Rb₂TeSeS₄ (P1, no. 1) by optB88-vdW => energy of mixing from RbSeS2 and RbTeS2 in the P1 structure -17.21 meV/atom